Calculations on orthorhombic PTeBr₉ [Ima2] with HSE yield a calculated least direct gap of 2.20 eV.